Calculated properties

(0001)-oriented wurtzite-phase ZnO, surface-hydroxylated to 5.6 bridging OH groups/nm², surface O atom (bonded to 3 Zn, and to Zn of the adsorbate; level with the adsorbate-free surface's top heavy atom) beside the adsorbed product of the step O-H* + ZnMe2 → O-ZnMe* + CH4, adsorbed at a surface density of 0.92 × 10¹⁴ per cm²
functional: r2SCAN ΔSCF on r2SCAN+rVV10 geometries
remark: its lab check passed, but had no case like this; the slab has an unscreened polarization field; the product may have lower forms
final-state (screening) part of the O 1s shift (relative to the substrate's own line): -0.05 eV